First-principles data

formula, space group, system, functional, neptunium isomer shift referenced to NpAl₂ [mm/s]
orthorhombic Np₂SrN₄, "Cmcm, No. 63", Mössbauer signal from 237Np nuclei, DFT-r2SCAN, -27
Fr2NpO3, Cmc21, 237Np Mössbauer spectrum, DFT-r2SCAN, -19
rhombohedral Np₃PbK₃S₈, "R-3m, No. 166", Mössbauer signal from 237Np nuclei, r2SCAN+rVV10, 5
monoclinic NpDy₂Cs₂S₆, "C2/m, No. 12", Mössbauer signal from 237Np nuclei, r2SCAN+rVV10, -4